Calculated properties

Nb2CrZn (P4/mmm) / HSE06 / lowest zone-center optical phonon frequency (negative if imaginary): 120.3 1/cm